CaFe3Si2O8(OH) (Pnma): calculated and measured properties

Density
- calculated, r2SCAN+U: 4.04 g/cm³
- expt.: 4.1 g/cm³ (ilvaite)
- expt.: 4.064 g/cm³ (ilvaite, calculated from X-ray cell)